Computed values

When beta-Ga2Se3 [Cc] (-1.5% biaxial strain in the (001) plane) is calculated with DFT (PBEsol), the longest Se–neighbour distance in the first coordination sphere is 2.469 Å and the out-of-plane strain normal to (001) is 0.477 %. When HgIn [P-6m2] is calculated with CHGNet 0.3.0 (machine-learned potential) (remark: without LO-TO splitting), the top zone-centre optical mode is 33 cm⁻¹.